First-principles data

B3LYP-D4/C-PCM with no outer waters run on [Co(HO2)(H2O)5]⁺ in aqueous solution, octahedral, quartet, ligand bound by 1 O, protonated at O; ligand, in any protonation state: peroxide finished: distance between cobalt and the coordinating oxygen of the ligand = 1.951 Å, r_min(Co–O_water) = 2.138 Å, maximum Co–O(water) bond length = 2.191 Å
B3LYP-D4/C-PCM with no outer waters run on [Co(NO3)(H2O)5]⁺ in aqueous solution, octahedral, quartet, ligand bound by 1 O; ligand, in any protonation state: nitrate finished: distance between cobalt and the coordinating oxygen of the ligand = 2.130 Å, r_min(Co–O_water) = 2.112 Å, maximum Co–O(water) bond length = 2.123 Å